Computed values

Within RPBE at r2SCAN's lattice, beryllium substituting for gallium paired with phosphorus substituting for nitrogen in wurtzite gallium mononitride in P63mc, #186 (charge 0, Cs symmetry) is found to have a mean separation of the defect's beryllium atom from 3 neighbouring nitrogen atoms of 1.726 Å.